Calculated properties

* Au$_8$SeF$_6$ in R$\bar{3}$: GGA-PBEsol (remark: without LO-TO splitting) highest Γ-point phonon frequency 298 cm⁻¹